DFT results

At the r2SCAN meta-GGA level, orthorhombic Ta$_7$MoSi$_4$ [#74] (far configuration) shows a closest separation of the Mo atom pair of 4.536 Å.

At the DFT-LDA level, a (10$\bar{1}$0) slab of rhombohedral Sc$_4$PdNi$_3$ [#166] (5.2 Å thick) shows an electronic DOS in a window of about ±0.2 eV centered on the Fermi energy of 0.743 states/eV per atom.